First-principles data

HSE06 hybrid DFT gives Sc_Zr in ordered Hf0.5Zr0.5O2 in #2 (atomically ordered alloy) (remark: not checked against measurements) a highest stable charge of 2 e and a lowest stable charge of -1 e.
DFT (PBEsol) predicts that Bi solute substituting for Rh at the edge dislocation with Burgers vector 1/2⟨110⟩ in Rh (elemental rhodium) in #225 (slip vector 1/2⟨110⟩ on (111), line sense along ⟨112⟩, one defect per 9.3 Å of dislocation length) has a distance from Bi to its nearest atom (in the bulk) of 2.74 Å and a Löwdin charge of Bi (in the bulk) of 0.09 e.
RPBE//rev-vdW-DF2 predicts that Cl* on Al-terminated Al3Ti(110) with Al(CH3)* preadsorbed at a coverage of 5.7 nm⁻² (in-plane cell area 1.4 nm²) (remark: the same calculation in rev-vdW-DF2 missed its lab check on clean surfaces; an adsorbed state may be short-lived; the layer has a lower arrangement that the search missed; the search may have missed a lower arrangement of the layer) has an adsorption energy (negative if bound) of -3.22 eV and a change in adsorption energy from the clean surface (positive if weaker) of 0.12 eV.
PBE0-D3(BJ) on r2SCAN+rVV10 geometries predicts that the reaction Se-Se + HBr → Se-Br + H-Se of one molecule with one Se-Se bond in GeSe2 in the amorphous state (at one 2.41 Å bond picked for a low transition state, with the attacked Se bonded to 1 Ge and 1 Se, and the leaving Se to 1 Ge and 1 Se at an angle of 86° to the bond) (remark: not checked against measurements; a learned potential made the glass) has an energy of the molecule beside the bond before it reacts (relative to the free gas and the empty glass) of -0.40 eV.